We ran PBEsol on NbMo₇N₈ [No. 156] (-3% uniaxial strain along [0001]) and found that its calculated Eg is 0.00 eV.
When Ga₂Al₂PAs₃ [No. 8] (-1% uniaxial strain along [100]) is calculated with HSE06@PBE, the calculated Eg is 1.75 eV.
When NaLiBa₂Sb₂ [No. 189] (on the lattice of NaLiBa2Bi2) is calculated with PBEsol, the calculated Eg is 0.77 eV.
When Ti₃VC₂N₂ [No. 160] is calculated with optB86b-vdW, the calculated Eg is 0.00 eV.
When NaGe2 [P-3m1] (on the lattice of SrGe2) is calculated with TPSS, the calculated Eg is 0.00 eV.
When GaTaAs₂Br₂ [No. 6] (at 1.5 GPa) is calculated with HSE06, the calculated Eg is 0.70 eV.
We ran HSE06@PBE on InGa₃Al₂P₂As₄ [No. 1] (-2% uniaxial strain along [100]) and found that its calculated Eg is 1.79 eV.
We ran PBE on Sn₂ScTaO₆ [No. 225] (at 10 GPa) and found that its calculated Eg is 1.85 eV.
When W₅Mo₂ [No. 139] (+2.4% biaxial strain in the (001) plane, other dimensions held) is calculated with r2SCAN, the calculated Eg is 0.00 eV.
When Cd₂Sb₂O₇ [No. 227] (-3% biaxial strain in the (001) plane) is calculated with HSE06@PBE, the calculated Eg is 2.05 eV.
We ran LDA on Ru₂Cl₅Br [No. 38] and found that its calculated Eg is 0.00 eV.
We ran HSE06@PBE on Ga₃AlP₄ [No. 156] and found that its calculated Eg is 2.18 eV.